Computed values

compound, space group, functional, result
Y3Mg2Tl, "P-3m1, no. 164", r2SCAN meta-GGA, modulus of rigidity 30 GPa; tensile modulus 75 GPa
CuCr2Se4(100), "Fd-3m, no. 227", RPBE, RPBE ΔE_ads(*H) -0.04 eV; RPBE adsorption energy of OH 0.45 eV; ΔE_H* − ΔE_OH* from RPBE -0.49 eV
Zr4GaN2, "P63/mmc, no. 194", r2SCAN meta-GGA, theoretical band gap 0.00 eV
ordered Hf0.5Ti0.5N, "R-3m, no. 166", r2SCAN meta-GGA, particle elongation (Gibbs–Wulff construction) 1; flatness of the crystal's equilibrium form 1.01; area fraction of the dominant facet family in the Wulff shape 100 %; Wulff-averaged surface energy 1.57 J/m^2; E_form (5 nm NP) -1.757 eV per atom; particle sphericity from the Wulff construction 0.81